Computed values

When Cl at a vacancy trap on the Nb sublattice of niobium nitride (Nb2N) [#162] (Cl coordinated by 5 Nb and 4 N) is calculated with RPBE on rescaled r2SCAN geometries (remark: not checked against measurements; the lowest interstitial has a host atom off its site, which may take a high barrier to reach; in the undisturbed crystal it would dissolve less, bind to vacancies more strongly and perhaps move faster), the Eb of interstitial Cl to the vacancy (no ZPE, Eb > 0 for attraction) is 3.61 eV and the Cl–vacancy binding energy (relative to interstitial Cl, positive for attraction, with r2SCAN ZPE correction) is 3.63 eV.